At the RPBE on rescaled r2SCAN geometries level, an iodine interstitial defect in tantalum nitride (TaN) (P$\bar{6}$m2, no. 187) (I on the N site with the host atom pushed off it, p(HI) = p(H$_{2}$) = 1 bar, assuming no compound formation) (remark: not checked against measurements; the small cell strains the interstitial, raising its energy) shows a log₁₀ c$_{eq}$ (dissolved I atoms per host atom, T = 100 °C) of -215.0, a log₁₀ c$_{eq}$ (dissolved I atoms per host atom, T = 400 °C) of -121.7 and a log₁₀ c$_{eq}$ (dissolved I atoms per host atom, T = 800 °C) of -78.4.